Crystal; Symmetry; Method; Remark; Formation enthalpy [eV per atom]
Ag2Sb2MnTe6; #12; PBEsol; -; -0.07
Pb2CdSSe2; #107; HSE06; doubtful: it includes the strain energy of another functional's geometry; -0.57
Hf2VTe6; #12; BEEF-vdW; -; -0.60
C26H8I2F14N2O4; #2; r2SCAN+D3(BJ); -; -0.73
lithium triniobate; #14; PBEsol; -; -2.69
Sr3Ca3As4P2; #189; LDA; doubtful: it includes the strain energy of another functional's geometry; -1.10
Nb2S9; #15; SCAN+rVV10; doubtful: it includes the strain energy of another functional's geometry; -0.74
WZnAl2; #25; SCAN; doubtful: it includes the strain energy of another functional's geometry; -0.04
V2Pd; #65; RPA@r2SCAN; -; -0.10
Zn2GaMg; #51; MS-PBEl; doubtful: it includes the strain energy of another functional's geometry; -0.07
CoPdGe2Si2; R-3m; MACE-MPA-0 (machine-learned potential); -; -0.19
Ni5Mn2Sb; #139; r2SCAN+rVV10; doubtful: it includes the strain energy of another functional's geometry; -0.20